DFT (LDA) predicts that Ru4Al3Si (Im-3m, cubic) has a volume of 12.6 Å³ per atom. DFT (LDA) predicts that NaLi2Bi (Fm-3m, cubic) (fixed NaLi2Sb cell) has a calculated smallest direct gap of 1.083 eV.